DFT results

Q: What does Boltzmann equation in r²SCAN+rVV10 give for ordered AgGaSe0.5S1.5 (space group C2)?
A: The fraction of the phonon thermal conductivity carried by interband tunneling at 300 K (r2SCAN BTE) is 20.05 %, the r2SCAN Boltzmann-transport lattice thermal conductivity anisotropy (highest/lowest direction) at 300 K is 1.15, the κ_lat along the lowest-conductivity axis (T = 300 K, BTE, r²SCAN) is 0.60 W/mK, the mean ratio of phonon line width to phonon frequency at 300 K (DFT-BTE, r2SCAN) is 4.33 % and the r2SCAN BTE lattice thermal conductivity at 300 K, averaged over x, y and z is 0.64 W/mK.

Q: What does Boltzmann equation in r²SCAN give for In4Te3 (indium telluride) (space group Pnnm)?
A: The fraction of the phonon thermal conductivity carried by interband tunneling at 300 K (r2SCAN BTE) is 17.25 %, the r2SCAN Boltzmann-transport lattice thermal conductivity anisotropy (highest/lowest direction) at 300 K is 2.37, the κ_lat along the lowest-conductivity axis (T = 300 K, BTE, r²SCAN) is 0.37 W/mK, the mean ratio of phonon line width to phonon frequency at 300 K (DFT-BTE, r2SCAN) is 3.80 % and the average κL (r2SCAN, 300 K) is 0.60 W/mK.

Task: estimate the Boltzmann equation in r²SCAN result for ZnTeO4 (space group Pbcn).
Answer: fraction of the phonon thermal conductivity carried by interband tunneling at 300 K (r2SCAN BTE) 8.30 %, r2SCAN Boltzmann-transport lattice thermal conductivity anisotropy (highest/lowest direction) at 300 K 1.55, κ_lat along the lowest-conductivity axis (T = 300 K, r²SCAN) 3.31 W/mK, mean ratio of phonon line width to phonon frequency at 300 K (DFT-BTE, r2SCAN) 2.44 % and r2SCAN BTE lattice thermal conductivity at 300 K, averaged over x, y and z 4.22 W/mK

Q: What does Boltzmann equation in r²SCAN give for Ca2HoTaO6 (space group P21/c)?
A: The fraction of the phonon thermal conductivity carried by interband tunneling at 300 K (r2SCAN BTE) is 17.64 %, the r2SCAN Boltzmann-transport lattice thermal conductivity anisotropy (highest/lowest direction) at 300 K is 1.14, the κ_lat along the lowest-conductivity axis (T = 300 K, r²SCAN) is 2.97 W/mK, the mean ratio of phonon line width to phonon frequency at 300 K (DFT-BTE, r2SCAN) is 3.15 % and the r2SCAN BTE lattice thermal conductivity at 300 K, averaged over x, y and z is 3.12 W/mK.

Task: estimate the Boltzmann equation in r²SCAN+rVV10 result for CdGaSbTe (space group R3m).
Answer: fraction of the phonon thermal conductivity carried by interband tunneling at 300 K (r2SCAN BTE) 0.72 %, r2SCAN Boltzmann-transport lattice thermal conductivity anisotropy (highest/lowest direction) at 300 K 1.26, κ_lat along the lowest-conductivity axis (T = 300 K, BTE, r²SCAN) 5.85 W/mK, mean ratio of phonon line width to phonon frequency at 300 K (DFT-BTE, r2SCAN) 1.27 % and r2SCAN BTE lattice thermal conductivity at 300 K, averaged over x, y and z 6.87 W/mK

Task: estimate the Boltzmann equation in r²SCAN result for Ca3(BO3)2 (space group R-3c).
Answer: fraction of the phonon thermal conductivity carried by interband tunneling at 300 K (r2SCAN BTE) 37.88 %, r2SCAN anisotropy ratio (max/min) of the lattice thermal conductivity κL at 300 K 1.07, κ_lat along the lowest-conductivity axis (T = 300 K, r²SCAN) 1.98 W/mK, mode-averaged phonon linewidth normalized by frequency at 300 K with the r2SCAN meta-GGA 4.0 % and r2SCAN BTE lattice thermal conductivity at 300 K, averaged over x, y and z 2.07 W/mK

Task: estimate the Boltzmann equation in r²SCAN+rVV10 result for Ga4SnSb2Se (space group I-42m).
Answer: fraction of the phonon thermal conductivity carried by interband tunneling at 300 K (r2SCAN BTE) 0.88 %, r2SCAN Boltzmann-transport lattice thermal conductivity anisotropy (highest/lowest direction) at 300 K 1.21, κ_lat along the lowest-conductivity axis (T = 300 K, BTE, r²SCAN) 9.62 W/mK, mean relative phonon linewidth at 300 K (dispersion-corrected r2SCAN) 0.8 % and r2SCAN BTE lattice thermal conductivity at 300 K, averaged over x, y and z 10.98 W/mK

Task: estimate the Boltzmann equation in r²SCAN result for Cu2CdSiSe4 (space group Pmn21).
Answer: fraction of the phonon thermal conductivity carried by interband tunneling at 300 K (r2SCAN BTE) 4.00 %, r2SCAN Boltzmann-transport lattice thermal conductivity anisotropy (highest/lowest direction) at 300 K 1.47, κ_lat along the lowest-conductivity axis (T = 300 K, BTE, r²SCAN) 2.21 W/mK, mean ratio of phonon line width to phonon frequency at 300 K (DFT-BTE, r2SCAN) 3.40 % and average κL (r2SCAN, 300 K) 2.86 W/mK

Q: What does Boltzmann equation in r²SCAN give for ordered CuGaTe1.5S0.5 (space group C2)?
A: The fraction of the phonon thermal conductivity carried by interband tunneling at 300 K (r2SCAN BTE) is 0.93 %, the r2SCAN Boltzmann-transport lattice thermal conductivity anisotropy (highest/lowest direction) at 300 K is 1.09, the κ_lat along the lowest-conductivity axis (T = 300 K, BTE, r²SCAN) is 6.93 W/mK, the mean ratio of phonon line width to phonon frequency at 300 K (DFT-BTE, r2SCAN) is 1.51 % and the average κL (r2SCAN, 300 K) is 7.16 W/mK.

Q: What does Boltzmann equation in r²SCAN give for ordered Hf0.875Zr0.125O2 (space group P1)?
A: The fraction of the phonon thermal conductivity carried by interband tunneling at 300 K (r2SCAN BTE) is 6.85 %, the r2SCAN Boltzmann-transport lattice thermal conductivity anisotropy (highest/lowest direction) at 300 K is 1.22, the κ_lat along the lowest-conductivity axis (T = 300 K, r²SCAN) is 8.20 W/mK, the mean ratio of phonon line width to phonon frequency at 300 K (DFT-BTE, r2SCAN) is 1.73 % and the r2SCAN BTE lattice thermal conductivity at 300 K, averaged over x, y and z is 9.13 W/mK.

Q: What does Boltzmann equation in r²SCAN give for double perovskite LiLa2SbO6?
A: The fraction of the phonon thermal conductivity carried by interband tunneling at 300 K (r2SCAN BTE) is 13.79 %, the r2SCAN Boltzmann-transport lattice thermal conductivity anisotropy (highest/lowest direction) at 300 K is 1.50, the κ_lat along the lowest-conductivity axis (T = 300 K, BTE, r²SCAN) is 2.05 W/mK, the mean ratio of phonon line width to phonon frequency at 300 K (DFT-BTE, r2SCAN) is 3.74 % and the average κL (r2SCAN, 300 K) is 2.6 W/mK.

Q: What does Boltzmann equation in r²SCAN+rVV10 give for BaCa2Sb2 (space group P-3m1)?
A: The fraction of the phonon thermal conductivity carried by interband tunneling at 300 K (r2SCAN BTE) is 1.24 %, the r2SCAN Boltzmann-transport lattice thermal conductivity anisotropy (highest/lowest direction) at 300 K is 1.11, the κ_lat along the lowest-conductivity axis (T = 300 K, BTE, r²SCAN) is 3.27 W/mK, the mean ratio of phonon line width to phonon frequency at 300 K (DFT-BTE, r2SCAN) is 1.19 % and the r²SCAN+rVV10 κl,avg at T = 300 K is 3.39 W/mK.